DFT results

At the PBEsol ΔSCF on r2SCAN+rVV10 geometries level, a surface Ti atom (bonded to 8 Si, and to S of the adsorbate; 0.1 Å below the adsorbate-free surface's top heavy atom) beside adsorbed atomic S on bare (001) surface of C54-TiSi₂ (coverage 0.64 × 10¹⁴ cm⁻²) (remark: its lab check passed, but had no case like this; the thin slab distorts; the surface is metastable, as it has a lower form) shows a Ti 2p3/2 BE shift from the substrate signal of 0.40 eV.

At the HSE06 on r2SCAN geometries level, an In atom (neighbours O at 2.00, 2.05, 2.07 and 2.19 Å; nearest metal In at 3.13 Å; 2.56 Å from the defect) at an O vacancy (charge +2; the missing O was bonded to 4 In; nearest metals In at 2.2 Å, In at 2.6 Å, In at 2.7 Å, In at 2.8 Å and In at 3.6 Å) in amorphous In2O3 (remark: such values missed their lab check, which had only other elements; a learned potential made the glass; includes a lasting rearrangement of the glass) shows a ¹¹⁵In C_Q of 302 MHz and an EFG asymmetry parameter η of 0.66.

According to HSE, Tc on Ge's site in rutile GeO2 (space group P42/mnm) (net spin 2 μB at charge +1 and 3 μB at charge 0) (remark: such values missed their lab check) has a spectral width of the emission at T = 0 K (e⁻ capture, initial q = +1) of 0.63 eV.

At the DFT-LDA level, a vdW bilayer of Al₂Te₃ with α-In₂Se₃-type layers stacked AbBcA BaCcB and their four-coordinate sides pointing away from each other (stacking order: bottom → top, anions: uppercase) (remark: not checked against measurements) shows a vdW gap d_vdW (atomic plane to atomic plane) of 3.239 angstrom, a potential step (top vacuum minus bottom vacuum) of 64.8 mV, an ω_shear (rigid layers) of 13.2 cm^-1, a LB mode frequency (rigid-layer approximation) of 22.0 cm^-1 and an electrostatic potential offset Δφ of the upper layer relative to the lower (averaged over atomic positions) of 59.4 mV.

According to r2SCAN+rVV10//rev-vdW-DF2, the reaction Al(CH3)3* → Al(CH3)2* + CH3* on Al/Co-terminated CoAl(110) precovered with 3.3 CH2CHCH2 per nm² (0.91 nm² cell) (remark: the same calculation in rev-vdW-DF2 missed its lab check on clean surfaces' barriers; only an estimate, as no saddle converged; the slab's lower magnetic state isn't used; DFT didn't follow the whole path) has an activation barrier relative to the adsorbed reactant of 0.54 eV, an E_TS − E(separately adsorbed products) of 1.54 eV and a transition-state energy relative to the gas-phase reactant of -0.72 eV.

According to r²SCAN, a gold dopant on a zinc site (Au_{Zn}) in sphalerite (zinc sulfide) (lowest-energy structure taken separately for each charge) (remark: not checked against measurements) has an elastic dipole P at charge -1, Fermi level at the valence band maximum, with P_ij = P δ_ij (positive for expansion of the host) of 2.6 eV.

At the HSE level, C interstitial near the nitrided SiO₂/4H-SiC interface on the polar (0001) and (000-1) faces (0.6 Å into the amorphous SiO2 from interface 2, the C face, (000-1), of 4H-SiC against nitrided SiO2, bonded to 1 C + 1 O at charge +2, bonded to 1 C + 1 O + 1 Si at charge -2) (remark: one site in one model) shows a net spin magnetic moment in charge state +1 of 1 μ_B, a C–O bond length, the shortest bond of the C atom, in charge state +1 of 1.201 angstrom, a partial charge of the carbon atom from intrinsic atomic orbitals, charge state +1 of 0.16 e and a peak single-atom spin from Hirshfeld population analysis, on O, in the +1 charge state of 0.39 μ_B.

At the DD-PBE0 on HSE06 geometries level, a complex of a carbon dopant on an aluminum site and a silicon dopant on an aluminum site (C_{Al}–Si_{Al}) in alpha-alumina (space group R-3c, no. 167) (charge +1, spin 1/2, about C3 symmetry, nucleus: Si with 6 O at 1.77 to 1.87 Å, part of the defect, 3.58 Å from the atom with the most spin) shows a net unpaired spin inside the atomic Voronoi polyhedron of 0.000 electrons.

At the rev-vdW-DF2 level, Ni(tmeda) adsorbed on Si-terminated NiSi2(111) precovered with 15.6 Ni per nm² (1.15 nm² cell, tmeda: tetramethylethylenediamine) (remark: this method missed its lab check on clean surfaces) shows a formation energy ΔE_f with respect to solid nickel and gaseous CH₄, NH₃ and H₂ of 4.23 eV and a change in adsorption energy relative to the clean surface (positive = weaker binding) of 0.37 eV.

According to GGA-PBEsol, the band of the bend of OH bonded to Ga and In (one mode per cell) at the reacting site before the step O-H* + TiCl4 → O-TiCl3* + HCl on amorphous InGaZnO4 with 6.9 OH per nm² (1.2 nm² cell) (remark: not checked against measurements; one small patch, and a learned potential made the glass; rough, from few k-points) has an integrated IR absorption intensity per cell, summed over both in-plane polarisations of 140 km/mol.

According to HSE06+D3(BJ), O_i near the a-Al₂O₃/1L-MoS₂ interface (0.4 Å into the monolayer MoS2 from interface 1, bonded to 1 S at charge 0, bonded to 2 Al + 1 H at charge -2) (remark: one site in one model; one charge is only metastable; includes a wider rearrangement of the stack; the defect moves or rebonds away from this site; not converged with the cell's size; its depth differs with its charge; this method missed its lab check) has a thermodynamic charge transition level ε(0/-1) relative to the valence band maximum of monolayer MoS₂ of 3.30 eV, a thermodynamic (0/-1) charge-state transition level below the CB minimum of single-layer MoS₂ of -1.18 eV, a Fermi level above the amorphous Al₂O₃ VBM at which charge states 0 and -1 have equal formation energy of 3.84 eV, a thermodynamic transition level (0/-1), energy below the conduction band minimum of amorphous Al₂O₃ of 1.60 eV, a thermodynamic charge transition level ε(0/-2) relative to the valence band maximum of monolayer MoS₂ of 2.34 eV and a thermodynamic (0/-2) charge-state transition level below the CB minimum of single-layer MoS₂ of -0.22 eV.

According to rev-vdW-DF2, the band of the umbrella of CH3 bonded to Si (3 modes per cell) at the reacting site after the step O-H* + SiMe3(NMe2) → O-SiMe3* + HNMe2 on α-cristobalite SiO₂(101) slab bearing 4.9 single silanols (≡Si-OH) per square nanometer of surface (simulation cell of 1.6 nm²) (remark: such values missed their lab check in r2SCAN+rVV10; the product may have lower forms) has an intensity-weighted average harmonic wavenumber of 1237 cm^-1.

At the r2SCAN ΔSCF on HSE06 geometries level, a Si atom (bonded to 1 H at 1.48 Å, 2 Si at 2.32 to 2.33 Å and 1 Ge at 2.38 Å; bonded to the added H; 1.6 Å into the Si0.75Ge0.25 from the Si0.75Ge0.25/SiO2 interface at the channel's upper face) at a Si vacancy with added 2 H (charge -1; spin moment 1 μB; 2.5 Å into the Si0.75Ge0.25 from the Si0.75Ge0.25/SiO2 interface at the channel's upper face) in a stack of HfO₂/SiO₂/strained-Si₀.₇₅Ge₀.₂₅(001) stack (Si in-plane lattice parameter) (remark: atoms' shifts narrowly missed their lab check; one small model of the interface; the alloy is an ordered stand-in; the mean of any spin-split line; the frozen core made Si's shifts 12% too large in test molecules) shows an E_B(Si 2p) − ⟨E_B⟩(Si 2p inside defect-free Si₀.₇₅Ge₀.₂₅) of -0.40 eV.

According to optB88-vdW//rev-vdW-DF2, Ir(CH2CHCH2)(CO)3 adsorbed on Ir(111) precovered with 7.4 O per nm² (1.61 nm² cell) (remark: the same calculation in rev-vdW-DF2 missed its lab check on clean surfaces; a ligand is bound by another atom than usual; an adsorbed state may be short-lived) has an adsorption energy, with more negative values meaning stronger binding of -2.45 eV.

According to harmonic transition-state theory on RPBE//rev-vdW-DF2, HCOO* dissociation to HCO* + O* at the (111) surface of platinum has a log10 of the forward rate constant in s⁻¹ at 200 °C of -5.8, a log10 of the forward rate constant in s⁻¹ at 300 °C of -2.6, a log10 of the forward rate constant in s⁻¹ at 400 °C of -0.3 and a log10 of the reverse rate constant in s⁻¹ at 300 °C, per site at unit coverages of 2.9.

At the r2SCAN+rVV10 level, Hf₀.₂₅Zr₀.₇₅O₂ (Pca2₁) doped with Si at 3.12% of the cation sublattice (no applied stress, one SQS realization with cell contents Zr₂₄Hf₇SiO₆₄) shows an effective coordination number around Si of 5.0, an average length of bonds to Si of 1.802 angstrom, an effective coordination number around Zr of 6.6, an average length of bonds to Zr of 2.140 angstrom, an effective coordination number around Hf of 6.6 and an average length of bonds to Hf of 2.122 angstrom.